DFT results

Within DFT-PBEsol, interstitial carbon in the asymmetric Σ75 52.2° grain boundary (3 -4 0)/(2 -11 10) of body-centred cubic molybdenum (rank 3 among 140 sites, lowest MLIP energy first, solute density 0.67 nm⁻²) (remark: not checked against measurements) is found to have a segregation energy from its most stable site in bulk Mo (negative if bound) of -2.18 eV.